DFT results

FeCoGeSi (space group P21) by GGA-PBEsol (remark: doubtful) -> density of states N(E) averaged over approximately EF ± 0.2 eV 0.422 states/eV per atom, spin polarisation of the electronic states near the Fermi level -53.90 %
InBNSb (space group Cm) by vdW-DF-cx (remark: doubtful) -> density of states N(E) averaged over approximately EF ± 0.2 eV 0.205 states/eV per atom
Ni2STe (space group R3m) by LDA -> density of states N(E) averaged over approximately EF ± 0.2 eV 0.577 states/eV per atom, Fermi-surface average of vF 5.077 10⁵ m/s
CoPt2Si6 (space group P-3m1) by AM05 -> density of states N(E) averaged over approximately EF ± 0.2 eV 0.185 states/eV per atom